Computed values

At the GGA-PBE level, Sr2IrO2S2 in Imm2, no. 44 shows a density of 5.859 g/cm³, a mean distance to the nearest neighbour of 2.295 Å, a lattice constant a of 3.989 Å, a lattice constant b of 4.603 Å, a lattice constant c of 14.31 Å and a mean distance from the Ir site to its 3 nearest neighbours of 2.016 Å.
At the GGA-PBE level, hawleyite (CdS) shows a density of 4.635 g/cm³, a mean distance to the nearest neighbour of 2.562 Å, a lattice constant a of 5.916 Å and a mean distance from the S site to its 4 nearest neighbours of 2.562 Å. In the lab, it shows a density of 4.82 g/cm³ (cubic) and a = 5.82 Å (cubic, X-ray diffraction).
According to r2SCAN meta-GGA, Rb2KAsF6 in Fm-3m, no. 225 has a density of 3.546 g/cm³, a mean distance to the nearest neighbour of 2.325 Å, a lattice constant a of 9.075 Å and a mean distance from the As site to its 6 nearest neighbours of 2.047 Å.
According to r²SCAN+D3(BJ), BiI in P63/mmc, no. 194 has a density of 6.016 g/cm³, a mean distance to the nearest neighbour of 3.170 Å, a lattice constant a of 5.811 Å, a lattice constant c of 6.341 Å and a shortest distance from Bi to another atom of 3.170 Å.